Computed values

wurtzite GaN (space group P63mc), vacancy of Ga next to interstitial H, net spin 1 μB at charge +1 and 2 μB at charge 0
functional: HISS
remark: the spin is unsure; may be a broken-symmetry spin state
mass-weighted displacement ΔQ between the charge states (+1/0): 2.00 amu^½ Å
largest displacement of an atom between the charge states (+1/0): 0.19 Å

monoclinic Ga2O3, Tc-for-Ga substitution, gallium site having 6 oxygen neighbours, mean distance 2.00 Å, excess of spin-up over spin-down worth 3 μB at charge +1 and 2 μB at charge 0
functional: DD-r²SCAN
mass-weighted displacement ΔQ between the charge states (+1/0): 1.34 amu^½ Å
largest displacement of an atom between the charge states (+1/0): 0.10 Å

β-Si3N4, nearest-neighbor V_N–V_Si pair, on the N site with 3 Si neighbours at a mean 1.73 Å, net spin 1 μB at charge -2 and 0 μB at charge -3
functional: DD-r²SCAN
remark: one charge is never the lowest (negative U)
mass-weighted displacement ΔQ between the charge states (-2/-3): 1.32 amu^½ Å
largest displacement of an atom between the charge states (-2/-3): 0.14 Å

diamond cubic Si (space group Fd-3m), nearest-neighbor Se_Si–O_i pair, net spin 0 μB at charge +2 and 1 μB at charge +1
functional: DD-r²SCAN
mass-weighted displacement ΔQ between the charge states (+2/+1): 0.76 amu^½ Å
largest displacement of an atom between the charge states (+2/+1): 0.06 Å

zinc-blende SiC, Ni_Si, net spin 0 μB at charge +2 and 1 μB at charge +1
functional: HSE06
mass-weighted displacement ΔQ between the charge states (+2/+1): 0.73 amu^½ Å
largest displacement of an atom between the charge states (+2/+1): 0.07 Å

α-quartz SiO2 (space group P3221), vacancy of Si, net spin 1 μB at charge -1 and 0 μB at charge -2, in a metastable form at charge -1
functional: HISS
remark: one charge is never the lowest (negative U)
mass-weighted displacement ΔQ between the charge states (-1/-2): 2.35 amu^½ Å
largest displacement of an atom between the charge states (-1/-2): 0.26 Å

indium gallium zinc oxide (InGaZnO4) (space group P2/m), Zn_Ga, with its cations ordered, net spin 2 μB at charge +1 and 1 μB at charge 0, in a metastable form at charge +1
functional: r2SCAN
remark: one charge would lose its carrier to a band; depends on the cell's size
mass-weighted displacement ΔQ between the charge states (+1/0): 0.58 amu^½ Å
largest displacement of an atom between the charge states (+1/0): 0.03 Å

m-HfO2, vanadium atom occupying a Hf lattice site, net spin 1 μB at charge +2 and 0 μB at charge +1
functional: DD-r²SCAN
remark: the same atoms are lower as another defect
mass-weighted displacement ΔQ between the charge states (+2/+1): 3.20 amu^½ Å
largest displacement of an atom between the charge states (+2/+1): 0.19 Å

wurtzite AlN (space group P63mc), vacancy of Al, net spin 3 μB at charge 0 and 2 μB at charge -1
functional: HSE06
mass-weighted displacement ΔQ between the charge states (0/-1): 1.11 amu^½ Å
largest displacement of an atom between the charge states (0/-1): 0.08 Å

V_O near the a-SiO2/a-InGaZnO4 interface, 0.3 Å into the amorphous SiO2 from interface 1, at a site bonded to 1 In + 1 Si + 1 Zn
functional: HSE06
remark: one site in one model; one charge is only metastable; a nearby site is lower; a lower state of another sort isn't counted; not converged with the cell's size; this method missed its lab check; includes rebonding
mass-weighted displacement ΔQ between the charge states (+2/0): 14.9 amu^½ Å

alpha-Al2O3 (space group R-3c), Ca on Al's site, net spin 2 μB at charge +1 and 1 μB at charge 0
functional: HISS
mass-weighted displacement ΔQ between the charge states (+1/0): 1.73 amu^½ Å
largest displacement of an atom between the charge states (+1/0): 0.17 Å